{"compound": "BaCu8P4", "space_group": "P-1", "system": "gold-on-copper substitution (11-fold site), on 1 of 16 sublattice sites", "method": "optPBE-vdW", "remark": "doubtful: it includes the strain energy of another functional's geometry", "substitution energy [eV]": 0.51}
{"compound": "VCo2NiSi5", "space_group": "Imm2", "system": "(100) surface plane, 7.5 Å thick film", "method": "PBEsol", "surface energy [J/m²]": 2.07}
{"compound": "CoAgCu3", "space_group": "I4mm", "system": "cadmium-on-copper substitution (next to 4 Ag, 4 Co and 4 Cu), on 1 of 15 sublattice sites", "method": "PBEsol", "density of states within about 0.4 eV of the Fermi level [states/eV per atom]": 0.663, "spin polarisation near the Fermi level [%]": -57.65, "net spin moment of the cell [μB]": 7.949, "largest spin moment on one atom [μB]": 1.638}
{"compound": "Pt2Te3", "space_group": "R-3c", "system": "Pb substituting for Pt, 1 in 12", "method": "r²SCAN+rVV10+SOC", "density of states within about 0.4 eV of the Fermi level [states/eV per atom]": 0.512}
{"compound": "Pb2STe", "space_group": "P-1", "system": "neutral sulfur vacancy defect, 32-site supercell, all Δμ = 0 relative to the elemental phases", "method": "PBEsol", "remark": "doubtful", "formation energy [eV]": 2.00}
{"compound": "ThPt2B2C", "space_group": "I4/mmm", "system": "(100) surface plane, 3.8 Å thick film", "method": "HSE06", "calculated band gap [eV]": 0.00, "expt.": "bulk ThPt2B2C (LuNi2B2C type, I4/mmm): band gap = 0 eV (a metal, no gap)"}
{"compound": "Sr3Pd", "space_group": "Cmcm", "system": "neutral oxygen interstitial, 24-atom supercell", "method": "r2SCAN", "density of states within about 0.4 eV of the Fermi level [states/eV per atom]": 0.614}
{"compound": "IrRh3", "space_group": "Pmmm", "system": "(110) surface, 6.6 Å film", "method": "SOGGA", "remark": "doubtful: it includes the strain energy of another functional's geometry", "surface energy [J/m²]": 2.65}
{"compound": "La3SeS2", "space_group": "P-3m1", "method": "PBEsol", "density of states within about 0.4 eV of the Fermi level [states/eV per atom]": 0.554}
{"compound": "Heusler NbCo2Al", "space_group": "Fm-3m", "system": "molybdenum-on-niobium substitution, on 1 of 8 sublattice sites", "method": "r2SCAN", "lattice constant a [Å]": 5.927, "mean distance from the doped site to its 8 nearest neighbours [Å]": 2.542, "change in volume per atom [%]": -0.412}
{"compound": "Ag2ZnSiTe4", "space_group": "I-42m", "system": "antimony-on-silicon substitution, on 1 of 5 sublattice sites", "method": "r²SCAN+D3(BJ)", "remark": "doubtful", "net spin moment of the cell [μB]": 0.252, "largest spin moment on one atom [μB]": 0.025}
{"compound": "Zr3N2", "space_group": "R3m", "system": "neutral nitrogen vacancy defect (site 1 of 2), 35-atom supercell", "method": "r2SCAN", "mean outward shift of the defect site's first shell of neighbours [Å]": 0.039, "largest shift of a host atom [Å]": 0.103}
{"compound": "LiCrSe2", "space_group": "R-3m", "system": "(11-20) surface plane, 11.0 Å thick film", "method": "HISS", "magnetic moment [μB per atom]": 0.75}
{"compound": "IrRhZn4Si2", "space_group": "P-6m2", "system": "(11-20) surface plane, 6.0 Å thick film", "method": "HISS", "remark": "doubtful: it includes the strain energy of another functional's geometry", "surface energy [J/m²]": 1.67}
{"compound": "Y2CuZnAs2O2", "space_group": "P-4m2", "system": "neutral copper on the yttrium site, 32-site supercell, all Δμ = 0 relative to the elemental phases", "method": "r2SCAN", "formation energy [eV]": 7.80}
{"compound": "YTl2GaI6", "space_group": "R3", "system": "neutral H interstitial, 30-atom cell", "method": "r2SCAN", "largest shift of a host atom [Å]": 2.034}
{"compound": "BaAg2Al2", "space_group": "P4/nmm", "method": "HSE06", "density of states within about 0.2 eV of the Fermi level [states/eV per atom]": 0.552}
{"compound": "Ba3ZrFe2O9", "space_group": "P-3m1", "system": "sulfur-on-oxygen substitution (next to 2 Fe), x_S = 3.7%", "method": "HSE06", "remark": "doubtful: the cell isn't fully relaxed", "calculated widest gap near the Fermi level [eV]": 0.827, "calculated gap between filled and empty levels [eV]": 0.827, "net spin moment of the cell [μB]": 24, "largest spin moment on one atom [μB]": 3.820}
{"compound": "NbFe2In", "space_group": "Fm-3m", "system": "neutral In-on-Nb antisite, 32-atom cell", "method": "OFR2", "density of states within about 0.4 eV of the Fermi level [states/eV per atom]": 0.756}
{"compound": "ZnN6", "space_group": "C2", "system": "Mg substituting for Zn, 1 in 6", "method": "AM05", "remark": "doubtful: it includes the strain energy of another functional's geometry", "substitution energy [eV]": -2.04}
{"compound": "FeAl6Ge2", "space_group": "P-62m", "system": "(10-10) surface plane, 17.5 Å thick film", "method": "WC", "remark": "doubtful: it includes the strain energy of another functional's geometry", "surface energy [J/m²]": 0.84}
{"compound": "InGaAlSb3", "space_group": "P2", "system": "titanium-on-indium substitution, on 1 of 4 sublattice sites", "method": "PET-OMat-S (machine-learned potential)", "substitution energy [eV]": 0.82}
{"compound": "AgSn5Sb4", "space_group": "I4/mmm", "method": "PET-MAD-S 1.6 (machine-learned potential)", "bulk modulus [GPa]": 57}
{"compound": "Cs2AuMnBr6", "space_group": "I4/mmm", "system": "(100) surface plane, 11.6 Å thick film", "method": "HSE06", "ionization energy [eV]": 7.04}
{"compound": "RuRhNiAl3", "space_group": "P4mm", "system": "cadmium-on-aluminum substitution (next to 6 Al, 4 Ni and 4 Ru), on 1 of 12 sublattice sites", "method": "PBEsol", "substitution energy [eV]": 2.21}
{"compound": "InAlGa2P2Sb2", "space_group": "P1", "method": "PBEsol", "volume [Å³ per atom]": 25.3}
{"compound": "chalcopyrite-type CuPN2", "method": "HISS", "calculated widest gap near the Fermi level [eV]": 3.997, "calculated gap between filled and empty levels [eV]": 3.997}
{"compound": "PtNi2CuAl4", "space_group": "Pmmm", "system": "Mn substituting for Ni (site 2 of 2), 1 in 8", "method": "r2SCAN", "density of states within about 0.4 eV of the Fermi level [states/eV per atom]": 0.326}
{"compound": "Zr2TiVS8", "space_group": "P-3m1", "system": "arsenic-on-sulfur substitution (site 1 of 4), on 1 of 24 sublattice sites", "method": "r²SCAN+D3(BJ)", "remark": "doubtful: the moment doesn't fit the electron count, so bands are partly filled on this k-mesh", "net spin moment of the cell [μB]": 3.225, "largest spin moment on one atom [μB]": 1.313}
{"compound": "Pd3AuCu", "space_group": "C2/c", "system": "(001) surface plane, 6.7 Å thick film", "method": "PBEsol", "surface energy [J/m²]": 1.52}
{"compound": "Cu2CdSnSSe3", "space_group": "Cm", "system": "tellurium-on-selenium substitution (site 2 of 2), on 1 of 12 sublattice sites", "method": "r²SCAN0", "calculated gap between filled and empty levels [eV]": 1.706}
{"compound": "Mg2CdSc6In3", "space_group": "C2/m", "method": "HSE06", "calculated band gap [eV]": 0.00}